Calculated properties

Q: What does HSE06 give for the GaAs(110)/AlInAs2(100) [zincblende (110)] heterojunction (remark: not checked against measurements)?
A: The valence offset (film less substrate) is 0.11 eV and the conduction offset (film less substrate) is 0.03 eV.

Task: estimate the r²SCAN result for Si(110) covered by Ni2Si, with As segregated at the interface.
Answer: interface energy 1.01 J/m²

Q: What does r²SCAN with HSE06 band edges give for N-terminated diamond(100) covered by Ta3B4 (remark: this method failed its lab check)?
A: The electron barrier is 3.55 eV and the hole barrier is 1.75 eV.

Task: estimate the r²SCAN+rVV10 result for a film of cubic GeTe(100) on TiO2(100) (P4_2/mnm).
Answer: work of separation 0.29 J/m², shortest distance across 2.00 Å and interface dipole -0.86 eV

Task: estimate the r²SCAN+rVV10 with HSE06 band edges result for AuZn(100) deposited on Sr2TiO4(001) (remark: this method failed a lab check: a barrier's change between two metals on one substrate).
Answer: electron barrier 0.27 eV and hole barrier 3.26 eV

Task: estimate the HSE06 + spin-orbit coupling result for the Al0.6875In0.3125As–GaSb0.3125As0.6875 heterointerface on InP(001).
Answer: electron barrier from the first layer into the second -0.446 eV, hole barrier from the first layer into the second -0.635 eV, calculated first layer's gap 1.709 eV and calculated second layer's gap 0.628 eV

Q: What does r²SCAN+rVV10 give for a film of Co2MnGa(110) on Fe(110)?
A: The work of separation is 5.26 J/m², the shortest distance across is 2.38 Å and the contact potential is -0.26 eV.

Task: estimate the r²SCAN+rVV10 result for the Pd(111)–PtCoO2(11−20) interface.
Answer: work of separation 2.46 J/m², work of adhesion (at most twice the metal's surface energy) 2.46 J/m², contact angle 73 degrees and spacing 2.09 Å